Q: What does DFT-r2SCAN give for Sr3Ir2Zn4 (No. 12)?
A: The bulk modulus is 51 GPa.

Task: estimate the DFT-r2SCAN result for SrCu2ZnGa (No. 44).
Answer: unscreened plasma energy of free electrons 5.51 eV, least unscreened plasma energy over polarisations 4.32 eV, lowest plasmon 11.95 eV, plasmonic quality −ε1/ε2 at 633 nm 0.96, sunlight absorbed by an opaque piece 28 % and daylight through a 10 nm film 31 %

Task: estimate the r²SCAN+rVV10 result for Y8SiTe4S3 (R-3m).
Answer: mean Bader charge (Y) 1.68 e, mean Bader charge (Si) -2.34 e, mean Bader charge (Te) -1.43 e and mean Bader charge (S) -1.78 e

Q: What does DFT-r2SCAN give for Sc3Ir2Si4 (No. 12)?
A: The nearest neighbours (Ir–Si) is 2.35 Å and the nearest neighbours (Sc–Si) is 2.71 Å.

Task: estimate the DFT-HSE06 result for KPH2S4 (I222).
Answer: computed band gap 3.52 eV

Q: What does DFT-r2SCAN give for Ba2BiTaO6 (No. 148)?
A: The distance to the next valence band is 1.47 eV.

Q: What does DFT-r2SCAN give for Tb2Mn3Si5 (P4/mnc)?
A: The electrons per atom (filled shells, Tb 5d) is 2.5, the band centre from the Fermi level (filled shells, Tb 5d) is -3.09 eV, the electrons per atom (filled shells, Mn 3d) is 5.9, the band centre from the Fermi level (filled shells, Mn 3d) is -2.39 eV, the electrons per atom (filled shells, Si 3p) is 2.9 and the band centre from the Fermi level (filled shells, Si 3p) is -3.91 eV.

Q: What does DFT-r2SCAN give for W3Mo (Cm)?
A: The plasma frequency is 6.79 eV, the rms Fermi velocity is 8.31 ×10⁵ m/s, the resistivity times mean free path is 9.96 ×10⁻¹⁶ Ω m², the lowest plasma frequency is 6.77 eV, the highest plasma frequency is 6.82 eV and the resistivity times mean free path along best axis is 9.91 ×10⁻¹⁶ Ω m².

Task: estimate the DFT-r2SCAN result for ZnSbF5 (No. 15).
Answer: elastic constant (C44) 18.4 GPa, elastic constant (C55) 41.0 GPa, elastic constant (C66) 3.7 GPa, elastic constant (C15) 29.3 GPa, elastic constant (C25) -8.5 GPa and elastic constant (C35) -4.9 GPa

Q: What does DFT-r2SCAN give for La3MnAl3Sn2 (P-62m)?
A: The mean Bader basin volume (La) is 24.0 Å³, the mean Bader basin volume (Mn) is 21.4 Å³, the mean Bader basin volume (Al) is 21.1 Å³ and the mean Bader basin volume (Sn) is 34.7 Å³.

Task: estimate the DFT-r2SCAN result for V8W3Al (R3m).
Answer: reflectance (450 nm) 56 %, reflectance (550 nm) 60 %, reflectance (633 nm) 60 % and reflectance (650 nm) 60 %

Task: estimate the DFT-r2SCAN result for MgTa5Ir6 (Immm).
Answer: plasma frequency 2.95 eV, rms Fermi velocity 4.24 ×10⁵ m/s, resistivity times mean free path 26.2 ×10⁻¹⁶ Ω m², lowest plasma frequency 1.67 eV, highest plasma frequency 3.72 eV and resistivity times mean free path along best axis 17.0 ×10⁻¹⁶ Ω m²

Q: What does r²SCAN+rVV10 give for C24H12B2N4S4 (No. 2)?
A: The electrons per atom (filled shells, C 2p) is 2.7, the band centre from the valence band top (filled shells, C 2p) is -5.03 eV, the electrons per atom (filled shells, H 1s) is 0.7, the band centre from the valence band top (filled shells, H 1s) is -5.80 eV, the electrons per atom (filled shells, B 2p) is 2.0 and the band centre from the valence band top (filled shells, B 2p) is -3.29 eV.

Task: estimate the DFT-r2SCAN result for YIr2GeSi (P4/nmm).
Answer: mean Bader basin volume (Y) 14.5 Å³, mean Bader basin volume (Ir) 23.2 Å³, mean Bader basin volume (Ge) 14.4 Å³ and mean Bader basin volume (Si) 10.1 Å³

Task: estimate the r²SCAN+rVV10 result for C8H8ClNO6 (No. 2).
Answer: nearest neighbours (H–O) 0.99 Å, nearest neighbours (H–N) 1.02 Å, nearest neighbours (C–H) 1.08 Å, nearest neighbours (C–O) 1.22 Å, nearest neighbours (C–C) 1.34 Å and nearest neighbours (O–Cl) 1.44 Å

Q: What does DFT-r2SCAN give for MnPd5Al2 (No. 139)?
A: The net magnetic moment is 0.00 μB/atom.